DFT results

kesterite ZnAg2GeS4, vacant sulfur site (VS)
functional: r²SCAN with HSE06 band edges
zero-phonon line for electron capture in charge state +1: 1.51 eV
relaxation energy for electron capture in charge state +1: 0.52 eV
avg. phonon energy (e⁻ capture at q = +1): 30 meV
lower limit of the Huang-Rhys parameter for electron capture at q = +1: 17.5
classical activation energy for non-radiative electron capture by a centre of charge +1: 0.47 eV
emission peak energy for radiative electron capture in charge state +1: 0.99 eV

ordered Mg0.25Zn0.75S (space group P-43m, cubic), nickel incorporated on the magnesium sublattice (NiMg)
functional: HSE06
(0/+1) donor level above the valence band: 0.09 eV
(0/+1) donor level below the conduction band: 3.48 eV
(-1/0) acceptor level above the valence band: 2.56 eV
(-1/0) acceptor level below the conduction band: 1.01 eV

ilmenite-type ZnGeO3, vacant germanium site (VGe), in the growth that favours it most
functional: r²SCAN with HSE06 band edges
ΔEf(q = +1) with the Fermi energy at the VBM: 5.22 eV
ΔEf(q = 0) with the Fermi energy at the VBM: 7.04 eV
ΔEf(q = -3) with the Fermi energy at the VBM: 13.89 eV
ΔEf(q = -4) with the Fermi energy at the VBM: 16.97 eV

ZrK2Ge2O7 (space group C2/c, monoclinic), antisite germanium on the zirconium sublattice (GeZr), in the growth that favours it most
functional: r²SCAN with HSE06 band edges
remark: further charges may be stable
ΔEf(q = +2) with the Fermi energy at the VBM: -0.23 eV
ΔEf(q = +1) with the Fermi energy at the VBM: -0.74 eV
ΔEf(q = 0) with the Fermi energy at the VBM: 0.76 eV